We ran ωB97M-V//ωB97X-D3(BJ) on the gas-phase dissociative ionization e⁻ + ZrF4(OMe2) → ZrF3(OMe2)⁺ + F + 2 e⁻ (remark: not checked against measurements) and found that its reaction threshold energy from thermochemistry at 0 K is 12.51 eV.
When the gas-phase ion-pair formation e⁻ + SiCl2(NHMe2) → SiCl(NHMe2)⁺ + Cl⁻ + e⁻ is calculated with CCSD(T)//ωB97X-D3(BJ) (remark: not checked against measurements), the reaction threshold energy from thermochemistry at 0 K is 6.81 eV.
We ran r2SCAN-D4//ωB97X-D3(BJ) on the gas-phase dissociative ionization e⁻ + AsMe2(iPr) → AsMe(iPr)⁺ + CH3 + 2 e⁻ (remark: not checked against measurements) and found that its reaction threshold energy from thermochemistry at 0 K is 9.94 eV.
When the gas-phase dissociative electron attachment e⁻ + Ti(NH2)(NMe2) → Ti(NH2)⁻ + NMe2 is calculated with PBE0-D3(BJ)//ωB97X-D3(BJ) (remark: not checked against measurements; a structure keeps a stray imaginary mode), the reaction threshold energy from thermochemistry at 0 K is 2.88 eV.